Computed values

- gas-phase dissociative electron attachment e⁻ + SnH3(NHtBu) → SnH2(NHtBu) + H⁻: B2GP-PLYP-D3(BJ)//ωB97X-D3(BJ) (remark: not checked against measurements) thermodynamic energy threshold E_thr at 0 K 2.45 eV
- gas-phase dissociative ionization e⁻ + InMe2(NMe3) → InMe2 + NMe3⁺ + 2 e⁻: B2GP-PLYP-D3(BJ)//ωB97X-D3(BJ) (remark: not checked against measurements) thermodynamic energy threshold E_thr at 0 K 8.42 eV